Computed values

Task: estimate the DFT-PBEsol result for randomly located rhodium vacancy defects (V_Rh) in AlRh (Pm-3m, #221) (6.1 defects per 100 lattice sites, i.e. 12% of the Rh sublattice).
Answer: d_min(Rh–Rh) 2.85 angstrom, smallest separation between any rhodium atom and its nearest aluminum neighbour 2.49 angstrom and d_min(Al–Al) 2.69 angstrom